First-principles data

r2SCAN gives a free-standing 2D crystal of GaS (cell parameters taken from GaSe) an ionization potential (IP) of 6.23 eV.
HSE06@PBE predicts that a free-standing 2D crystal of ordered MoSe0.5S1.5 (remark: doubtful) has an ionization potential (IP) of 5.65 eV.
PBE predicts that a sheet of SnCdTe2 (remark: doubtful) has an ionization potential (IP) of 4.81 eV.
PBE gives a free-standing 2D crystal of ordered PtS1.25Te0.5Se0.25 (cell parameters taken from Sn4S5Te2Se) (remark: doubtful) an ionization potential (IP) of 5.26 eV.
HSE06@PBE gives a sheet of TeO2 an ionization potential (IP) of 6.84 eV.
r2SCAN gives a sheet of WMoSe3Te (+0.75% uniaxial strain in its plane, at right angles to a shortest lattice vector) (remark: doubtful) an ionization potential (IP) of 5.50 eV.
WC predicts that a sheet of WMoSe4 has an ionization potential (IP) of 5.05 eV.
PBE gives a sheet of Bi2S3 an ionization potential (IP) of 6.46 eV.
PBEsol predicts that a sheet of GeSe has an ionization potential (IP) of 4.31 eV.
PBE gives a sheet of BiSbS3 (+1.6% biaxial strain in its plane) (remark: doubtful) an ionization potential (IP) of 6.11 eV.
rSCAN predicts that a sheet of Pt2S3Se (remark: doubtful) has an ionization potential (IP) of 6.22 eV.
HSE06 predicts that a free-standing 2D crystal of GeS has an ionization potential (IP) of 5.51 eV.
revPBE+D3 gives a free-standing 2D crystal of PbBi2Se4 an ionization potential (IP) of 5.94 eV.
PBEsol predicts that a sheet of SnPbSSe (remark: doubtful) has an ionization potential (IP) of 3.75 eV.
PW91 gives a sheet of GeSc2Se2Te2 (remark: doubtful) an ionization potential (IP) of 5.39 eV.
r2SCAN predicts that a free-standing 2D crystal of ordered In0.5Ga0.5S (biaxial in-plane strain ε = +2%) (remark: doubtful) has an ionization potential (IP) of 6.36 eV.
PBE predicts that a free-standing 2D crystal of SnMgO2 (biaxial in-plane strain ε = -2%) has an ionization potential (IP) of 5.05 eV.
r2SCAN predicts that a free-standing 2D crystal of CuInP2Se6 (ε_xx = +2%, other strain components zero, x ∥ shortest lattice vector) has an ionization potential (IP) of 5.20 eV.
PBE0@PBE predicts that a free-standing 2D crystal of AuAlSe2 (biaxial in-plane strain ε = +3%) (remark: doubtful) has an ionization potential (IP) of 6.26 eV.
r²SCAN+D4 gives a free-standing 2D crystal of Bi5SbS9 (remark: doubtful) an ionization potential (IP) of 6.38 eV.
PBEsol gives a free-standing 2D crystal of SbAsSe2Te (remark: doubtful) an ionization potential (IP) of 5.33 eV.
HSE03 predicts that a free-standing 2D crystal of GeSb2Te4 has an ionization potential (IP) of 4.90 eV.
PBEsol gives a sheet of HfSSe an ionization potential (IP) of 5.70 eV.
PBEsol predicts that a free-standing 2D crystal of ordered GaSe0.5S0.5 (biaxial in-plane strain ε = -2%) (remark: doubtful) has an ionization potential (IP) of 6.02 eV.
PBEsol predicts that a free-standing 2D crystal of ordered Hf0.75Ti0.25S0.25Se1.75 has an ionization potential (IP) of 5.36 eV.
optB88-vdW gives a sheet of Pb3Ge5S3Se5 (remark: doubtful) an ionization potential (IP) of 5.33 eV.
optB86b-vdW gives a free-standing 2D crystal of Hf3S5Se an ionization potential (IP) of 6.27 eV.
PBE gives a sheet of MoS2 an ionization potential (IP) of 5.95 eV.
HSE06@PBE gives a free-standing 2D crystal of ordered W0.5Mo0.5S2 (biaxial in-plane strain ε = +2%) an ionization potential (IP) of 5.90 eV.
HSEsol gives a free-standing 2D crystal of SnS2 (biaxial in-plane strain ε = +1%) an ionization potential (IP) of 7.45 eV.
PBEsol gives a free-standing 2D crystal of AlFeP2S6 (ε_xx = +2.4%, other strain components zero, x ∥ shortest lattice vector) an ionization potential (IP) of 4.51 eV.
optB88-vdW gives a sheet of InAl2GaSe6 (remark: doubtful) an ionization potential (IP) of 5.97 eV.